First-principles data

compound; symmetry; theory; result
BaTe2; #15; r²SCAN+rVV10; "elastic modulus c44 18.9 GPa; elastic modulus c55 6.1 GPa; elastic modulus c66 13.0 GPa; elastic modulus c15 1.7 GPa; elastic modulus c25 4.1 GPa; elastic modulus c35 1.3 GPa"
B6GaO18Sr6Y; #148; DFT (r2SCAN); "magnitude of CQ(B) 2.62 MHz; highest NQR transition frequency for B 1.32 MHz"
Au4Mg5Pd; #123; DFT (r2SCAN); "shear modulus 31.6 GPa; elastic modulus (E) 85.2 GPa; Poisson's ratio σ 0.35; theoretical density 9.85 g/cc; bulk modulus 94.9 GPa; universal anisotropy index A^U 3.6"
Al4GeS7; #31; DFT (r2SCAN); volume per atom 23.9 Å³ per atom
LiCeClF4; C2/m; r²SCAN with spin–orbit coupling; "hole-band spin splitting 0.00 meV; valence-band spin-splitting coefficient α 0.00 eV Å; spin splitting of the conduction band 0.00 meV; spin-splitting parameter α of the conduction band 0.00 eV Å"
EuPt2Si2; P4/nmm; r²SCAN+U; paramagnetic Curie temperature θp -22 K
CoGaTa; #189; DFT (r2SCAN); "principal EFG component Vzz at the Ta site -19.1 ×10²¹ V/m²; asymmetry parameter of the electric field gradient at Ta 0.81; magnitude of CQ(Ta) 1461 MHz; highest NQR transition frequency for Ta 291 MHz; principal EFG component Vzz at the Ga site 5.81 ×10²¹ V/m²; asymmetry parameter of the electric field gradient at Ga 0.28"
Y3Sc3RuTe2; P-62m; DFT (r2SCAN); "⟨q_Bader⟩(Y) 1.34 e; ⟨q_Bader⟩(Sc) 1.16 e; ⟨q_Bader⟩(Ru) -3.82 e; ⟨q_Bader⟩(Te) -1.83 e"
CPbTm3; #221; DFT (r2SCAN); enthalpy of formation -0.74 eV per atom
Ag2SnTe3; #44; r²SCAN+rVV10; "ωp 0.86 eV; rms electron group velocity at EF 3.20 ×10⁵ m/s; ρ·λ 232 ×10⁻¹⁶ Ω m²; lowest plasma frequency ωp 0.61 eV; largest principal plasma frequency 1.18 eV; resistivity × MFP along the best axis 129 ×10⁻¹⁶ Ω m²"
Ca2CuZn5; Cmcm; DFT (r2SCAN); "3d orbital population per Cu atom (occupied states) 9.9; occupied Cu 3d band center relative to the Fermi level -2.87 eV; 3d orbital population per Zn atom (occupied states) 10; occupied Zn 3d band center relative to the Fermi level -7.44 eV"
CoGe2Hf2; #12; DFT (r2SCAN); "imaginary part of the dielectric constant due to interband transitions at 0.5 eV 38; imaginary part of the dielectric constant due to interband transitions at 0.75 eV 38; imaginary part of the dielectric constant due to interband transitions at 1 eV 33; imaginary part of the dielectric constant due to interband transitions at 1.25 eV 20; imaginary part of the dielectric constant due to interband transitions at 1.5 eV 20; imaginary part of the dielectric constant due to interband transitions at 2 eV 21"